Computed values

DFT (LDA) gives GeSbSe3 (space group R-3, #148) (+1% axial strain in the [1-100] direction) a cell volume per atom of 25.2 Å³ per atom.
hybrid DFT (HSE06) predicts that NiIn2 (space group Fm-3m) has a cell volume per atom of 19.6 Å³ per atom.
HSE12s gives MgAg2Cu (space group I4/mmm, #139) a cell volume per atom of 16.6 Å³ per atom.
SCAN gives YAgTe2 (space group P-3m1) a cell volume per atom of 28.4 Å³ per atom.